Calculated properties

compound & space group & case & measured & theory & remark & magnetic moment [μB per atom] \\
\hline
Co & Fm-3m & (001)-layered antiferromagnetic order & Co (close-packed cubic, Fm-3m): saturation moment per atom 1.7 μB & DFT-LDA & - & 0.00 \\
Fe2Pt3 & R-3m & (11-20)-layered antiferromagnetic order & - & DFT (PBEsol) & - & 0.00 \\
TiCrO3 & R3c & - & - & DFT-LDA & - & 0.40 \\
BaYAgCuO5 & P4mm & -0.5% biaxial strain parallel to (001) & - & DFT (PBE) & - & 0.05 \\
Ba4SrCr5O14 & P-3m1 & - & - & PBE+U & - & 0.00 \\
Sr2CuTeO6 & I4/m & - & - & r2SCAN meta-GGA & - & 0.10 \\
TaVO4 & Cmmm & - & - & DFT (PBE) & - & 0.33 \\
MnS & P63/mmc & under an applied pressure of 3 GPa & - & r2SCAN+rVV10 & - & 0.00 \\
MnSe & P63/mmc & - & - & optB88-vdW & not the ground state & 2.26 \\
Mn3Fe3Ga2 & Amm2 & - & - & DFT (PBEsol) & - & 1.19 \\
MnCo7 & P4/mmm & -2.4% biaxial strain parallel to (001) & - & DFT (PBEsol) & - & 1.23 \\
Bi2FeNiO6 & R3 & +2.25% uniaxial strain along [0001] & - & DFT (PBEsol) & - & 0.40 \\
La2ScTiO6 & P4/mmm & under an applied pressure of 8 GPa & - & DFT (PBE) & doubtful & 0.03 \\
Fe2PtPd2Ni3 & Pmm2 & - & - & r2SCAN meta-GGA & - & 1.23 \\
LaCrGe2 & Cmcm & +3.38% [100]/[001] shear strain & - & DFT (PBE) & - & 0.87 \\
VOBr & - & 2D sheet, +1% equibiaxial in-plane strain & - & HSE06 hybrid DFT & - & 0.67 \\
Co3Pd & C2/m & spins ferromagnetic & - & DFT (PBE) & - & 1.35 \\
CdCrO2 & P21/m & - & - & DFT (PBE) & - & 0.91 \\
ScVBr6 & P-31m & on the lattice of ScVCl6 & - & vdW-DF-cx & - & 0.25 \\
Fe2PdNiB2 & Cm & +4.5% [100]/[010] shear strain & - & DFT (PBEsol) & - & 0.71 \\
CrZrHfN3 & I4mm & - & - & DFT (PBE) & - & 0.41 \\
HfTiV2O8 & C222 & -1.5% biaxial strain in the (010) plane & - & DFT (PBE) & - & 0.17 \\
Co2PtAl2 & I4/mmm & - & - & DFT (PBE) & - & 0.49 \\
Pb2TiNbO6 & P4/mmm & - & - & LAK & - & 0.06 \\